Calculated properties

crystal, symmetry, system, method, remark, result, experiment
As1 B2 Mo5, I4/mcm, -, DFT (PBEsol), -, energy of formation -0.34 eV per atom, -
(100)-oriented Ge2 Ni1 Sr1 surface, Cmmm, 8.3 Å film, r2SCAN meta-GGA, "doubtful: the cells may differ in a second way, such as a distortion that only some of them made, so their differences needn't come from the stated change", work function 3.63 eV, -
LiNbO3-type lithium tantalate, -, "substitutional Ba impurity at the Ta site, 1 in 8", MACE-MPA-0 (machine-learned potential), -, substitution energy 9.55 eV, -
Ti5Al2C2N, R-3m, -, AM05, -, density of states within about 0.4 eV of the Fermi level 0.394 states/eV per atom, -
AgAlO2, P63/mmc, "Ga substituting for Ag, 1 in 8", HSE03, -, computed widest gap near the Fermi level 0.597 eV; computed gap between filled and empty levels 0.597 eV, "undoped AgAlO2 (β, cristobalite type): band gap 2.95 eV"
Cd2 K2 O4 Sr1, C2/m, -, HSE06 hybrid DFT, -, lattice constant a 12.64 Å; lattice constant b 3.740 Å; lattice constant c 9.057 Å; density 4.441 g/cm³; mean distance to the nearest neighbour 2.295 Å; β of the conventional cell 127.5 °, -
Au1 Ca2 Pd1, -, "slab cut parallel to the (010) plane, about 9 Å thick (on the ordered crystal's own axes), with Zn for the outermost Au", HISS+SOC, -, computed band gap 0.00 eV, -
Au3 Pt1, C2/m, "neutral Pt vacancy, 32-atom cell", HISS, -, density of states within about 0.4 eV of the Fermi level 0.205 states/eV per atom, -
As1 K1 Rb2, P6_3/mmc, -, r2SCAN meta-GGA, -, energy of formation -0.44 eV per atom, -
Ir3 Rh1, P4/mmm, "substitutional Ni impurity at the Ir site (next to 12 Ir), 1 in 24", DFT (PBEsol), -, substitution energy 0.14 eV, -
ZrAg2, I4/mmm, -, r2SCAN+SOC, -, density of states within about 0.2 eV of the Fermi level 0.527 states/eV per atom; mean Fermi velocity 2.460 10⁵ m/s, -
Al1 Cu1 Pt1 Zr1, F-43m, -, MGGAC, -, density of states within about 0.2 eV of the Fermi level 0.329 states/eV per atom; mean Fermi velocity 3.822 10⁵ m/s, -
A15 Nb3Sn, Pm-3n, "Ti substituting for Sn, 1 in 8", HISS, -, density of states within about 0.4 eV of the Fermi level 0.832 states/eV per atom, -
Ca2 Cu3 Ge1, P6_3/mmc, -, r2SCAN meta-GGA, -, density of states within about 0.4 eV of the Fermi level 0.392 states/eV per atom, -
Ag3 Al4 Cu1 La2, P-4m2, "neutral Cu-on-Ag antisite (4-fold site), 40-atom cell, from the pure elements", PET-MAD-S 1.6 (machine-learned potential), -, defect formation energy -0.16 eV, -
B1 P1 Ta2, P6_3/mmc, -, vdW-DF2, -, computed band gap 0.00 eV, -